Calculated properties

* Al4CdP4S (space group Cm): MS0 median energy of the optical transitions 5.706 eV
* Zn2RbBO3Br2 (space group R32), neutral bromine vacancy, simulation box of 36 atoms: DFT-PBEsol net spin moment of the cell 1 μB, largest spin moment on one atom 0.106 μB
* purple plague (AuAl2) (space group Fm-3m), antimony substituting for aluminum, 1 in every 16 substituted: DFT-PBEsol density of states within about 0.4 eV of the Fermi level 0.268 states/eV per atom
* V2CS (space group P63/mmc), magnesium substituting for vanadium, 1 in every 16 substituted: DFT-r2SCAN (remark: doubtful: it includes the strain energy of another functional's geometry) substitution energy 0.8 eV